Simulation summary

- tetragonal In3Y2La (P4/mmm): DFT-PBEsol mean density of states in a window of roughly ±0.2 eV centred on EF 0.523 states/eV per atom, G_VRH 26.47 GPa, aggregate Young's modulus Y (VRH) 69.41 GPa, C11 73.08 GPa, C12 54.72 GPa, C13 54.33 GPa
- monoclinic Cu2GeSSe2 (Cm), Sb_Ge center, 1 in 5: PET-OMat-S (machine-learned potential) substitution energy E_sub 0.29 eV
- Zr8N2O (C2/m), (010) surface, 11.5 Å film: DFT-r2SCAN mean nearest-neighbour distance 2.192 Å, slab thickness d between the centres of the outermost atoms 10.82 Å, closest atom–atom distance 2.141 Å
- monoclinic ZrSe2Cl2 (C2/m), freestanding sheet, 1 layer: PET-OMAD-S+D3(BJ) (machine-learned potential) cleavage energy 0.48 J m-2